Simulation summary

thallium bismuth ditelluride [P6_3/mmc, #194]
functional: HSE06 with spin-orbit coupling
HSE06+SOC band gap: 0.04 eV
E_inv (HSE06, negative for inverted bands): -0.04 eV
topological gap (HSE06): 0.04 eV

Nb6MgO16 [P1, #1]
functional: r2SCAN
modulus of elasticity in shear: 74 GPa
modulus of elasticity: 190 GPa

Nb2GeSi2As [P4mm, #99]
functional: r2SCAN
net magnetization: 0.00 Bohr magnetons per atom

In2MgSiAs4 [I-4, #82]
functional: HSE06
enthalpy of formation: -0.35 eV per atom

Al2Si2O7 [Pmn2_1, #31]
functional: r2SCAN
largest eigenvalue of κ_lat (r2SCAN, phonon BTE, T = 300 K): 6.26 W/mK

Sr3Ag8TiNb3O13 [P4/nmm], (001) surface
functional: r2SCAN+rVV10
surface energy σ: 0.70 J/m²

NiCuBe2 [Fm-3m]
functional: r2SCAN+rVV10
modulus of elasticity in shear: 86 GPa
modulus of elasticity: 221 GPa

LiRb3Br4 [R-3c, #167]
functional: r2SCAN+rVV10
modulus of elasticity in shear: 8 GPa
modulus of elasticity: 21 GPa

ZrMgN2 [R-3m, #166]
functional: r2SCAN
volume: 11.4 Å³ per atom

Al2GaZnNaP4 [R3m, #160], temperature: 300
functional: Boltzmann equation in PET-MAD, on a structure that the potential relaxed and DFT didn't
MLIP-BTE ⟨κ_lat⟩ at room temperature: 6.49 W/mK
largest principal value of the lattice thermal conductivity tensor at room temperature (machine learning interatomic potential, phonon BTE): 9.19 W/mK
κL along the lowest-κ direction at room temperature (MLIP, BTE): 1.09 W/mK
anisotropy factor κ_lat(max)/κ_lat(min) at room temperature from the BTE with MLIP force constants: 8.43
average isotopically pure lattice thermal conductivity at room temperature (BTE, machine-learning potential): 6.57 W/mK
MLIP-BTE average phonon linewidth normalized by frequency at room temperature: 1.56 %

ZrScS2 [P6_3/mmc, #194]
functional: PBEsol
bulk modulus: 128 GPa

InBa11Sb2As7 [Iba2, #45]
functional: HSE06
calculated min. direct gap: 1.44 eV

MoV2(10-10) surface [P-3m1, #164]
functional: r2SCAN
surface energy σ: 3.11 J/m²

Pt5SbSe3 [Pc, #7]
functional: r2SCAN
bulk modulus: 137 GPa

Cu3Ba2O5 [Cmmm, #65]
functional: r2SCAN+U with the gap of HSE06, with independent particles
imaginary refractive index k of the film at 193 nm: 0.58
film refractive index at 193 nm: 1.78

barium dicarbide [Cmce, #64]
functional: r2SCAN
calculated density: 3.86 g/cm^3
energy relative to competing phases: 48 meV atom⁻¹
E_coh per atom: 5.84 eV per atom
experiment: BaC2 (I4/mmm): density = 3.9 g/cm³ (X-ray density)

Be2ScB [Cmcm, #63], spin-orbit: if heavy
functional: anisotropic Eliashberg theory in r2SCAN
anisotropic Eliashberg Tc with the r2SCAN functional (incl. SOC correction, if any): 3.6 K

Cu2Sm3O6 [I4/mmm, #139]
functional: r2SCAN
energy width ΔE of the transparent range above the lowest plasmon resonance: 0.83 eV
width of the energy window where the principal components of Re ε differ in sign: 1.18 eV
C*ab: 11
perceptual lightness L*: 43
a*: -9
yellowness (b*): -7

CdV4O11 [C2/m], (20-1) surface
functional: r2SCAN
surface energy σ: 0.37 J/m²

SrP [P-62m]
functional: r2SCAN
bulk modulus: 48 GPa

CaZn9Al2 [I41/amd]
functional: r2SCAN
enthalpy of formation: -0.16 eV per atom

Al8Sc3Ge [Cmmm, #65], without spin polarization
functional: r2SCAN
enthalpy of formation: -0.45 eV per atom

ScMnO3 [P6_3cm, #185]
functional: Boltzmann equation in r2SCAN+U
remark: without scattering by spins
ratio of maximum to minimum directional lattice thermal conductivity at room temperature from the Boltzmann transport equation with r2SCAN+U: 1.65
smallest principal value of the lattice thermal conductivity tensor at room temperature from the Boltzmann transport equation with r²SCAN+U: 7.37 W/mK
average lattice thermal conductivity at room temperature (r2SCAN+U): 8.95 W/mK

CuLiO2 [I4/m, #87]
functional: r2SCAN+U
enthalpy of formation: -1.18 eV per atom

Sn3CuTa2Hf3 [P6_3/mcm, #193]
functional: r2SCAN
calculated bandgap: 0.00 eV

Zr2HfThTeS11 [Pm, #6]
functional: r2SCAN+rVV10
volume: 22.6 Å³ per atom

CuAsTe2 [Cc, #9]
functional: r2SCAN+rVV10
net magnetization: 0.00 Bohr magnetons per atom

Hf2O13S3 [R-3c, #167]
functional: r2SCAN
remark: without LO-TO splitting
highest Γ-point phonon frequency: 1244 cm-1

Pd2Zn7MgO10 [Pmm2, #25]
functional: r2SCAN
calculated density: 5.93 g/cm^3
energy relative to competing phases: 42 meV atom⁻¹
E_coh per atom: 3.95 eV per atom

AlPtMn [P6_3/mmc, #194]
functional: r2SCAN
calculated density: 10.30 g/cm^3
energy relative to competing phases: -14 meV atom⁻¹
E_coh per atom: 5.00 eV per atom
electronic density of states at the Fermi level N(EF): 0.31 per eV per atom

Re2TlKO8 [Pmn2_1, #31]
functional: r2SCAN
volume: 17.4 Å³ per atom

K2HgSnTe4 [I-4]
functional: r2SCAN
volume: 40.3 Å³ per atom